{"formula": "oxygen-vacancy–nitrogen complex near the interface of an amorphous HfO2 film on amorphous InGaZn4O7", "case": "0.9 Å deep in a-InGaZn4O7, measured from interface 2", "xc": "TASK", "remark": "one site in one model; a metastable level in HSE06; the glass itself may hold the carrier; the defect moves or rebonds away from this site; includes a wider rearrangement of the stack; the same calculation in HSE06 missed its lab check", "E(+4/+3) − EV, with EV of amorphous InGaZn4O7 [eV]": 1.40}
{"formula": "interstitial O near the interface of amorphous Al2O3 on amorphous InGaZn4O7", "case": "0.1 Å into the amorphous Al2O3 from interface 1, bonded to 2 O at charge +2, bonded to 2 Al + 3 Zn at charge -2", "xc": "HSE06", "remark": "one site in one model; not converged with the cell's size; its depth differs with its charge; this method missed its lab check", "E(+2/0) − EV, with EV of amorphous InGaZn4O7 [eV]": 1.08, "thermodynamic transition level (+2/0), energy below the conduction band minimum of amorphous InGaZn4O7 [eV]": 1.39, "E(+2/0) − EV, with EV of amorphous Al2O3 [eV]": 0.94, "thermodynamic transition level (+2/0), energy below the conduction band minimum of amorphous Al2O3 [eV]": 4.49}